DFT results

TaTi3 (Cmcm, orthorhombic); DFT-r2SCAN; formation energy: 0.06 eV per atom
Pt2CuIn (P4/mmm); MS1; formation energy: -0.38 eV per atom
Ca4GeSe5 (I4, tetragonal); DFT (LDA); volume: 24.0 Å³ per atom
GaIrZr4 (I422, tetragonal); MS-PBEl; formation energy: -0.58 eV per atom
V2GaCrO8 (C2/m, monoclinic); PBEsol+SOC; magnetic moment: 0.25 μB per atom
isoferroplatinum (Pt3Fe), ε_[110] = +3%, uniaxial; DFT-r2SCAN (remark: not the ground state); density of states within about 0.2 eV of the Fermi level: 0.723 states/eV per atom; mean Fermi velocity: 4.231 10⁵ m/s; spin polarisation near the Fermi level: -25.04 %; largest spin moment on one atom: 3.580 μB; energy relative to the unstrained cell: 8.699 meV/atom; uniaxial stress, positive in tension: 5.926 GPa; vs lab value: unstrained Pt3Fe (Cu3Au type, Pm-3m): ordered moment = 3.3 μB (for Fe, 0 K, saturation moment)
ZnCu2GeTeSe3 (P1, triclinic); DFT-HSE06; electron effective mass: 0.11 electron masses
Cu2CaSiS4 (I-42m, tetragonal); RS-DDH; calculated smallest direct gap: 3.378 eV
PdMo8 (I4/mmm, tetragonal); DFT-PBEsol (remark: without LO-TO splitting); highest zone-center phonon: 264 cm⁻¹
Hg4Cd2TeS3Se2 (P1, triclinic); DFT-r2SCAN; formation energy: -0.39 eV per atom
A15 SnTa3, ε_[111] = -1.5%, uniaxial; DFT-PBEsol; lowest optical phonon at the zone centre (negative if imaginary): 70.40 cm⁻¹
CaPb2SbBr2Cl (P4/mmm, tetragonal); optB88-vdW; calculated band gap: 0.00 eV
ZrMnCoGe (F-43m), +1.5% biaxial strain in the (001) plane; B3LYP+SOC; calculated band gap: 1.30 eV
Zn2SrF6 (C2/m, monoclinic), ε_biax = -1.2% in the (001) plane; HSE06+BSE; binding energy of the lowest direct exciton: 1.832 eV; energy of the lowest bright exciton: 5.743 eV; refractive index at 589 nm with excitons: 1.526
SnInI2Br (Cm, monoclinic); DFT-HSE06; calculated band gap: 2.12 eV
Cd3HgSe2Te2 (P3m1); rev-vdW-DF2; volume: 33.2 Å³ per atom
P2Te5 (Fdd2, orthorhombic); PET-OMat-S (machine-learned potential) (remark: without LO-TO splitting); highest zone-center phonon: 310 cm⁻¹
Ga2MgAs2O7 (R32, rhombohedral); HSE06+BSE; binding energy of the lowest direct exciton: 0.875 eV; energy of the lowest bright exciton: 4.518 eV; refractive index at 589 nm with excitons: 1.982
PdPtHfZn (F-43m, cubic); SevenNet-l3i5 (machine-learned potential); formation energy: -0.83 eV per atom
Sc2AsN (P4/mmm); PET-OMat-S (machine-learned potential); volume: 16.4 Å³ per atom
CaSrNI (P-3m1, trigonal); vdW-DF-cx; electron effective mass: 0.68 electron masses
SnMg2SiN4 (I-42m, tetragonal), pressure: 4 GPa; DFT-r2SCAN (remark: without LO-TO splitting); highest zone-center phonon: 805 cm⁻¹
ZnLi4N2 (R-3m, rhombohedral); DFT-r2SCAN; volume: 10.2 Å³ per atom
AlMn (P4/mmm, tetragonal), pressure: 15 GPa; BEEF-vdW (remark: doubtful: the cells may differ in a second way, such as a distortion that only some of them made, so their differences needn't come from the stated change); density of states within about 0.2 eV of the Fermi level: 1.029 states/eV per atom; mean Fermi velocity: 2.701 10⁵ m/s
AgBS2 (C2/c); GW (G0W0@PBEsol); calculated band gap: 2.51 eV
Hg4Mg2Te3Se3 (P1, triclinic); DFT-HSE06; density: 6.453 g/cm³; mean distance to the nearest neighbour: 2.666 Å; lattice constant a: 7.730 Å; lattice constant b: 7.731 Å; lattice constant c: 7.736 Å; mean distance from Te to its 4 nearest neighbours: 2.805 Å
AuKSeS (Pmc2_1, orthorhombic); DFT-PBEsol; formation energy: -0.59 eV per atom
VCu2AgSe4 (P-42m, tetragonal); DFT-PBEsol (remark: doubtful); mean electronic relative permittivity: 8.168; mean lattice thermal conductivity at 300 K: 4.419 W/(m K); lattice thermal conductivity across the c axis at 300 K: 4.888 W/(m K); lattice thermal conductivity along the c axis at 300 K: 3.480 W/(m K); mean lattice thermal conductivity at 300 K with a single isotope of each element: 4.466 W/(m K); long-wavelength refractive index (mean over directions): 2.858
HgCdSSe (R3m, rhombohedral); Stillinger-Weber (force field) (remark: without LO-TO splitting); highest zone-center phonon: 357 cm⁻¹
Zn2MgSrGe2 (P-3m1, trigonal); SCAN; formation energy: -0.38 eV per atom
Si2Te3S (C2, monoclinic); PET-OMAD-S (machine-learned potential) (remark: doubtful: it relaxed to a cell whose proportions differ from the given one's by over 8%); elastic Debye temperature: 176.5 K
Y2LiSi2 (P4/mbm); r²SCAN+rVV10; formation energy: -0.74 eV per atom